Computed values

TaIrPd2 in Amm2, 193Ir Mössbauer resonance | r2SCAN meta-GGA | Ir Mössbauer isomer shift with respect to iridium metal 0.56 mm/s
Pb2Ir2O7 in Fd-3m, 193Ir Mössbauer resonance | r2SCAN meta-GGA | Ir Mössbauer isomer shift with respect to iridium metal -1.10 mm/s
IrPt3Ge4 in Pm, 193Ir Mössbauer resonance | r2SCAN meta-GGA | Ir Mössbauer isomer shift with respect to iridium metal -0.86 mm/s
Zr3Ir2Si3 in Cmcm, 193Ir Mössbauer resonance | r2SCAN meta-GGA | Ir Mössbauer isomer shift with respect to iridium metal 0.23 mm/s
RhIrCuSn in F-43m, 193Ir Mössbauer resonance | r2SCAN meta-GGA | Ir Mössbauer isomer shift with respect to iridium metal -1.39 mm/s | quadrupole splitting ΔEQ of Ir 0.00 mm/s
Cr3RhIr4 in I4/mmm, 193Ir Mössbauer resonance | r2SCAN meta-GGA | Ir Mössbauer isomer shift with respect to iridium metal 1.01 mm/s
Cs2KIrCl6 in Fm-3m, 193Ir Mössbauer spectrum | r2SCAN+rVV10 | Ir Mössbauer isomer shift with respect to iridium metal -2.03 mm/s | quadrupole splitting ΔEQ of Ir 0.00 mm/s
Ti3Ni2Ir in Cmmm, 193Ir Mössbauer spectrum | r2SCAN meta-GGA | Ir Mössbauer isomer shift with respect to iridium metal 1.72 mm/s
MnIrS3 in R-3, 193Ir Mössbauer resonance | r2SCAN meta-GGA | Ir Mössbauer isomer shift with respect to iridium metal -0.64 mm/s
HfTiCo2Ir2Ga2 in P-4m2, 193Ir Mössbauer spectrum | r2SCAN meta-GGA | Ir Mössbauer isomer shift with respect to iridium metal 0.80 mm/s
RuIrGa2 in P4/mmm, 193Ir Mössbauer spectrum | r2SCAN meta-GGA | Ir Mössbauer isomer shift with respect to iridium metal -1.02 mm/s
NbCo2Ir in Cmcm, 193Ir Mössbauer resonance | r2SCAN meta-GGA | Ir Mössbauer isomer shift with respect to iridium metal 1.47 mm/s
IrPdZnAl in P4mm, 193Ir Mössbauer resonance | r2SCAN meta-GGA | Ir Mössbauer isomer shift with respect to iridium metal -0.79 mm/s
Ba2Sr6Ir in Fm-3m, 193Ir Mössbauer spectrum | r2SCAN meta-GGA | Ir Mössbauer isomer shift with respect to iridium metal 2.88 mm/s | quadrupole splitting ΔEQ of Ir 0.00 mm/s
MnFe4IrSi2 in P-4m2, 193Ir Mössbauer resonance | r2SCAN meta-GGA | Ir Mössbauer isomer shift with respect to iridium metal 0.20 mm/s
MgIrAs in Pnma, 193Ir Mössbauer resonance | r2SCAN meta-GGA | Ir Mössbauer isomer shift with respect to iridium metal -0.62 mm/s
Y3Ru2Ir in P4/mmm, 193Ir Mössbauer resonance | r2SCAN meta-GGA | Ir Mössbauer isomer shift with respect to iridium metal 1.23 mm/s
LaIr2Zn4 in P42/mnm, 193Ir Mössbauer resonance | r2SCAN meta-GGA | Ir Mössbauer isomer shift with respect to iridium metal 0.88 mm/s
Gd2OsIrP2O2 in P-4m2, 193Ir Mössbauer resonance | r2SCAN meta-GGA | Ir Mössbauer isomer shift with respect to iridium metal -0.44 mm/s
ScMgIr2 in Fm-3m, 193Ir Mössbauer resonance | r2SCAN meta-GGA | Ir Mössbauer isomer shift with respect to iridium metal 0.45 mm/s | quadrupole splitting ΔEQ of Ir 0.00 mm/s
CaIr2Ga2 in I4/mmm, 193Ir Mössbauer resonance | r2SCAN meta-GGA | Ir Mössbauer isomer shift with respect to iridium metal 1.43 mm/s
LaHfIr2Zn in I-4m2, 193Ir Mössbauer spectrum | r2SCAN meta-GGA | Ir Mössbauer isomer shift with respect to iridium metal 2.10 mm/s
CaRh2IrGa4 in R-3m, 193Ir Mössbauer resonance | r2SCAN meta-GGA | Ir Mössbauer isomer shift with respect to iridium metal -1.11 mm/s
La2IrO6 in P21/c, 193Ir Mössbauer resonance | r2SCAN meta-GGA | Ir Mössbauer isomer shift with respect to iridium metal 0.99 mm/s
V2IrC in P63/mmc, 193Ir Mössbauer spectrum | r2SCAN meta-GGA | Ir Mössbauer isomer shift with respect to iridium metal 0.60 mm/s
Fe2IrPt in P4/mmm, 193Ir Mössbauer spectrum | r2SCAN meta-GGA | Ir Mössbauer isomer shift with respect to iridium metal 0.61 mm/s
IrInGe in P4/nmm, 193Ir Mössbauer resonance | r2SCAN meta-GGA | Ir Mössbauer isomer shift with respect to iridium metal 0.55 mm/s
V2Ir2Pd in P4/mbm, 193Ir Mössbauer resonance | r2SCAN meta-GGA | Ir Mössbauer isomer shift with respect to iridium metal 1.87 mm/s
La2IrAuGa in P21/m, 193Ir Mössbauer spectrum | r2SCAN meta-GGA | Ir Mössbauer isomer shift with respect to iridium metal 2.00 mm/s
La2Rh3Ir in R-3m, 193Ir Mössbauer resonance | r2SCAN meta-GGA | Ir Mössbauer isomer shift with respect to iridium metal 1.41 mm/s
Y3Ir2Ge3 in Cmcm, 193Ir Mössbauer resonance | r2SCAN meta-GGA | Ir Mössbauer isomer shift with respect to iridium metal 0.48 mm/s
CaIrZnSn in Cmc21, 193Ir Mössbauer resonance | r2SCAN meta-GGA | Ir Mössbauer isomer shift with respect to iridium metal 0.35 mm/s